First-principles data

We ran r2SCAN on Ba$_5$Fe$_4$S$_{11}$ (Pmn2$_1$, No. 31) and found that its Curie–Weiss temperature is -1020 K.